a free-standing (-111) film of 6 cation layers cut from monoclinic (P21/c) HfO2, bare, doped with 2 Sm for Hf and 1 O vacancy per 44 Å² cell, dopants in the middle layers by r2SCAN+rVV10 (remark: not checked against measurements; the k-mesh can miss a band edge; 4f levels left out) => ionisation energy I measured to the upper of the slab's two vacuum levels 6.86 eV, ionisation energy I measured to the lower of the slab's two vacuum levels 6.22 eV, electron affinity Eea of the termination with the higher vacuum energy 3.36 eV, EEA on the low-vacuum-level side of the slab 2.72 eV, computed Eg (counting any surface states) 3.5 eV
subsurface O migration toward the (111) surface of Rh, least strongly bound atom of the O adlayer (10.6 nm⁻², 6 per cell), from its lowest-energy site within 2.15 Å below the surface to its lowest-energy adsorption site, other adatoms remaining on the surface by r2SCAN+rVV10 + harmonic transition-state theory on rescaled rev-vdW-DF2 geometries and vibrations (remark: not checked against measurements; the slab may have a lower magnetic state; the saddle leads to a state with a displaced host atom) => log₁₀[k(200 °C)/s⁻¹] 7.9, log₁₀[k(300 °C)/s⁻¹] 8.9, log₁₀[k(400 °C)/s⁻¹] 9.6
a-InGaZnO4 obtained at a quenching rate of 3 K ps⁻¹, O atom (bonded to 3 In and 1 Ga at 1.84 to 2.31 Å), sample 8, generated by quenching, no defect introduced by r²SCAN (remark: such values missed their lab check; a learned potential made the glass) => ¹⁷O NMR quadrupolar coupling parameter C_Q 2.31 MHz, electric field gradient asymmetry parameter 0.64
surface reaction CH2C(CH)CH2(ads) + O(ads) → CH2C(C)CH2(ads) + OH(ads) on Mo(111) by RPBE//rev-vdW-DF2 => Ea relative to separately adsorbed reactants 0.79 eV
product-side complex on the gas-phase ligand-exchange pathway from InF3 + AlH(CH3)2 to InHF2 + Al(CH3)2F, spin singlet by PW6B95-D3(BJ)//ωB97X-D3(BJ) (remark: not checked against measurements) => H − H(separated reactants) at 298 K -371.9 kJ mol⁻¹
clean α-Al2O3(0001) surface, N atom (bonded to 2 H and N, and to Al of the surface) of intact adsorbed N2H4, θ = 0.73 nm⁻² by r2SCAN+rVV10 => length of the N–H bond 1.02 angstrom, length of the N–N bond 1.48 angstrom, length of the N-Al bond to the substrate 1.96 angstrom, height above the topmost non-hydrogen atom of the adsorbate-free surface 2.2 angstrom
reaction Ir(Me-amd)* + H* → Ir* + HMe-amd* on Ir(111), HMe-amd: N,N'-dimethylacetamidine, Me-amd: N,N'-dimethylacetamidinate by optB88-vdW//rev-vdW-DF2 (remark: this method puts whole depositions too far uphill) => reaction energy relative to isolated adsorbed species, without coadsorbate interactions 0.48 eV
gas-phase silyl group transfer between SiH2Cl2 and SiH4 producing SiH3SiHCl2 and H2 by transition-state theory with Eckart tunneling on ωB97M-V//ωB97X-D3(BJ) (remark: not checked against measurements) => common logarithm of the limiting high-pressure reaction probability per collision at 100 °C -42.3, common logarithm of the limiting high-pressure reaction probability per collision at 200 °C -34.3, common logarithm of the limiting high-pressure reaction probability per collision at 300 °C -28.9, common logarithm of the limiting high-pressure reaction probability per collision at 400 °C -25.1
m-HfO2, (F_O + F_i) complex, charge -1, spin 1/2, on the O site with 3 Hf at a mean 2.08 Å, about C1 symmetry, nucleus: O with 4 Hf at 2.13 to 2.23 Å, 2.23 Å from the atom with the most spin by PBEsol on HSE06 geometries => a_iso(¹⁷O) -2.66 MHz, ¹⁷O anisotropic hfi parameter (A∥ − a)/2 -3.81 MHz, ¹⁷O nuclear quadrupole coupling e²Qq/h -0.93 MHz, net spin within the atom's Voronoi cell 0.049 electrons
α-cristobalite SiO2(101) with 4.9 single silanols per nm², reaction O-SiH3* + H2O2 → O-SiH2(OH)* + H2O (oxidant's insertion; following O-H* + SiH3(NiPr2) → O-SiH3* + HNiPr2; the grafted Si is bonded to one O of the surface), 1.63 nm² cell by transition-state theory on RPBE//r2SCAN+rVV10 (remark: not checked against measurements) => lg(k/s⁻¹), intermediate → TS, at 300 °C -3.3, lg(k/s⁻¹), intermediate → TS, at 400 °C -1.2
H⁺ release from [Ga(C2HO4)(H2O)5]²⁺ yielding [Ga(C2O4)(H2O)4]⁺ + H2O in water, ligand, in any protonation state: oxalate by ωB97M-V/SMD//B3LYP-D4 with no outer waters and a literature proton hydration energy (remark: this method missed its lab check; the method's mean absolute error on like measurements is 4.1 log units) => acid dissociation constant (pKa) at 25 °C -9.5, ΔrG° at 25 °C -54.3 kJ mol⁻¹
isolated slab of 4 cation layers cleaved from bulk rutile GeO2 (P42/mnm) along the (110) plane, in-plane lattice constants optimized, areas taken before relaxation, unpassivated by r2SCAN+rVV10 (remark: not checked against measurements) => average bond length of 2-fold coordinated surface O 1.78 angstrom, mean Bader charge of 2-coordinate oxygen at the surface -1.21 e, average bond length of 3-fold coordinated surface O 1.91 angstrom, mean Bader charge of 3-coordinate oxygen at the surface -1.27 e
2H-WSe2 (space group P63/mmc), Ge on Se's site by DD-RSH-CAM => nearest-neighbour Ge–W distance, charge state 0 2.47 angstrom, off-center distance of the Ge dopant, charge state 0 0.22 angstrom, nearest-neighbour Ge–W distance, charge state -1 2.53 angstrom, off-center distance of the Ge dopant, charge state -1 0.02 angstrom, nearest-neighbour Ge–W distance, charge state -2 2.61 angstrom, off-center distance of the Ge dopant, charge state -2 0.17 angstrom
orthorhombic RhNb (space group Pmma, No. 51) by GGA-PBEsol (remark: not checked against measurements; the lattice has imaginary phonons at 295 K in one or more functionals) => AFS (sum of spin-up and spin-down) 39.0 Å⁻², mean Fermi velocity vF 4.87 ×10⁵ m/s, Fermi-level DOS per atom 0.856 states/(eV atom)
single interstitial Cd atom in a-SiO2, Fermi level at the middle of the band gap by DD-PBE0 on r2SCAN geometries (remark: not checked against measurements; a learned potential made the glass; no lower charge was tried) => most stable charge state 0.00 e
bare Cu(111), H2 adsorbed on a full inhibitor layer of butylphosphonic acid (bound by BuPO3H2 → PC4H10O3* + ½ H2; 5.4 per nm²), 1.48 nm² cell by transition-state theory on r2SCAN+rVV10 (remark: this method missed its lab check on layers' densities and losses; includes a rearrangement of the surface) => log10 of the frequency factor for molecular desorption in s⁻¹ at 250 °C 11.3, log10 of the molecular desorption rate constant in s⁻¹ at 150 °C 12.0, log10 of the molecular desorption rate constant in s⁻¹ at 250 °C 11.9, log10 of the molecular desorption rate constant in s⁻¹ at 350 °C 11.8, log10 of the molecular desorption rate constant in s⁻¹ at 450 °C 11.7
gaseous WF5(NCO)⁻, doublet, anion of: pentafluoro(isocyanato)tungsten by ωB97X-D3(BJ) => shortest central atom–ligand distance d(W–F) 1.864 angstrom, maximum centre-to-ligand W–F distance 1.919 angstrom, interatomic distance d(W-N) 2.031 angstrom, F-W-F bond angle (min.) 89 deg, maximum bond angle θ(F-W-F) 180 deg, F-W-N bond angle (min.) 90 deg
wurtzite ZnO (space group P63mc), Si on Zn's site, in its lowest form at each charge by DD-r2SCAN (remark: not checked against measurements) => relaxation volume at charge +2, Fermi level at the top of the valence band 1.0 Å³, trace of the relaxation volume tensor for q = +2, EF at the CBM 6.0 Å³, gradient of formation energy against tensile biaxial strain, (001) plane, charge +2, p-type limit (EF at VBM) -35 meV/%, ∂E_form/∂ε for [100] uniaxial loading with free lateral relaxation, tensile strain positive, charge +2, Fermi energy at the VBM -10 meV/%
elementary step *Hf(NH)I → *Hf(HI)N on the Hf/N-terminated (100) surface of HfN by harmonic transition-state theory on optB88-vdW//rev-vdW-DF2 (remark: the same calculation in rev-vdW-DF2 missed its lab check on barriers; the program warned about an electronic state) => log10(k1/s⁻¹), forward step, T = 200 °C -21.1, log10(k1/s⁻¹), forward step, T = 300 °C -15.0, log10(k1/s⁻¹), forward step, T = 400 °C -10.7, 300 °C reverse rate constant, log10(k/s⁻¹) 10.5
bare TiN(100) versus amorphous SiO2 with 4.1 OH per nm², initial uptake of MoOCl4 after the inhibitor butylphosphonic acid (100 Pa; a full layer wherever it stays), 10 Pa precursor partial pressure by transition-state theory on r2SCAN+rVV10 (no better than guessing on published processes) (remark: this method missed its lab check on sticking probabilities; first steps on ideal surfaces, not a film's selectivity; one patch of a glass that a learned potential made; the slab has a lower form; this approach missed its lab check on selectivity; uptake on SiO2 is rough; uptake on TiN(100) is rough) => base-10 logarithm of the TiN(100)-to-SiO2 uptake rate ratio at 400 °C -34.7, base-10 logarithm of the TiN(100)-to-SiO2 uptake rate ratio at 550 °C -28.7
initially clean Si(100)-p(2×2) buckled-dimer surface with Cl at a coverage of 10.2 × 10¹⁴ cm⁻², one impact of a neutral 25 eV Ar atom, incident along the normal, aimed at a point 0.1 Å from the highest Si atom, on a line that passes 1.85 Å from Cl 1.0 Å above the top and 0.10 Å from Si at the top, slab at 0 K, depths below the host's highest atom, negative above it by r2SCAN molecular dynamics (remark: one trajectory, not a mean) => depth of the impinging particle after 53 fs of simulation time -1.53 angstrom, depth of the impinging particle after 77.9 fs of simulation time -2.11 angstrom, depth of the impinging particle after 101.9 fs of simulation time -2.69 angstrom, depth of the impinging particle after 125.9 fs of simulation time -3.27 angstrom
W in place of one Ru atom 2.3 Å below the stepped Ru(10-15) surface by BEEF-vdW on rescaled rev-vdW-DF2 geometries (remark: the same calculation in rev-vdW-DF2 missed its lab check on pure metals) => substitution energy of W for Ru relative to bulk W and bulk Ru -0.60 eV, seg. energy (ref. like site at depth 3.9 Å, negative favors this site) -0.26 eV
the gas-phase dissociative electron attachment e⁻ + CH2FCH2 → CH2FCH + H⁻, parent molecule: 2-fluoroethyl radical by r2SCAN-D4//ωB97X-D3(BJ) (remark: not checked against measurements; a ground state's spin is unsure) => thermochemical threshold at 0 K 3.83 eV
hydrogen-terminated 4H-SiC(0001) surface with one H bonded to each topmost Si, bis(cyclopentadienyl)ruthenium adsorbed, slab cell with a surface area of 0.98 nm² by transition-state theory on HSE06-D3(BJ)//r2SCAN+rVV10 (remark: not checked against measurements; on the hexagonally stacked one of this polytype's two terraces) => log10 of the molecular desorption rate constant in s⁻¹ at 150 °C 10.9, log10 of the molecular desorption rate constant in s⁻¹ at 250 °C 11.9, log10 of the molecular desorption rate constant in s⁻¹ at 350 °C 12.6, log10 of the molecular desorption rate constant in s⁻¹ at 450 °C 13.0
the gas-phase reaction BH2(NH2) → BH + NH3 by PBE0-D3(BJ) => transition-state imaginary wavenumber (magnitude) 1445 cm⁻¹, breaking B-H bond length in the transition state 1.497 angstrom, breaking B-N bond length in the transition state 1.525 angstrom, RTS(N-H) for bond formation 1.163 angstrom
(NH2 + H)/AlN(10-10) at full coverage (one NH2 atop each surface Al, one H atop each surface N), band of the Al-N stretch of NH2 bonded to Al and Hf (one mode per cell) at the reacting site after the step N-H* + Hf(NEtMe)4 → N-Hf(NEtMe)3* + HNEtMe, A_cell = 0.9 nm² by rev-vdW-DF2 (remark: the product may have lower forms) => average interatomic distance in the bonds that stretch 1.889 angstrom
gaseous CoHF, name: fluorohydridocobalt by ωB97M-V without VV10//ωB97X-D3(BJ) => magnitude of the dipole moment 1.38 D
cubic AlRu (space group Pm-3m, No. 221), step along [1-10] on the (110) surface, unreconstructed single-layer step, vicinal (5 5 -1) surface, terrace width 14.9 Å, second most stable edge termination in PBEsol at mid-range chemical potentials, lowest-coordinated atom Ru (CN 7), deficit of 0.5 Al atoms per period relative to bulk and terraces by r2SCAN+rVV10 on rescaled PBEsol geometries (remark: run without spin, though a magnetic state lies lower; rough, as it depends on the slab's thickness; such dipoles came out smaller than the few measured ones) => dipole moment per step-edge period μ_step (positive for a work function decrease) -0.028 D
Pt(111) (clean surface), reaction Ru(tmm)(CO)3 → Ru(tmm)(CO)2* + CO* (Ru(tmm)(CO)3 = tricarbonyl(trimethylenemethane)ruthenium) at a full inhibitor layer of bis(dimethylamino)dimethylsilane (bound by SiMe2(NMe2)2 → SiC6H17N2* + ½ H2; 1.2 per nm²), less one molecule per cell,, in-plane cell area 1.67 nm², pressure of the gas 10 Pa by transition-state theory on rev-vdW-DF2//r2SCAN+rVV10 (remark: not checked against measurements; with estimated vibrations) => Arrhenius activation energy of the surface reaction starting from the adsorbed state at 250 °C 0.35 eV, log k (base 10, k in s⁻¹) for the surface reaction from the adsorbed state at 250 °C 9.8, log10(k_−1/s⁻¹) for the reverse step at 250 °C 7.5, log10(r_fwd / s⁻¹) per site at 250 °C, reverse reaction neglected 4.2
CH3C(CH3)N/W(110) by optB88-vdW//rev-vdW-DF2 (remark: the same calculation in rev-vdW-DF2 missed its lab check) => formation energy referenced to gas-phase CH4, NH3 and H2 0.52 eV
gas-phase dissociation WCpH2 → WCpH + H by r2SCAN-D4//ωB97X-D3(BJ) (remark: not checked against measurements; a ground state's spin is unsure) => bond dissociation energy (BDE) at 0 K 3.00 eV
dissociative electron ionisation of an isolated NbF2 molecule giving neutral NbF, F⁺ and 2 outgoing electrons by ωB97M-V//ωB97X-D3(BJ) (remark: not checked against measurements) => thermochemical threshold at 0 K 24.01 eV